Calculated properties

nickel indium telluride (Ni2InTe) (Pbcm), neutral antisite Te on the In sublattice, periodic cell with 32 atoms by GGA-PBEsol -> density of states within about 0.4 eV of the Fermi level 0.552 states/eV per atom
indium gallium antimonide (InGaSb2) (Pmc21), (110) facet, t_film = 15.4 Å by SCAN+rVV10 -> electron affinity 4.15 eV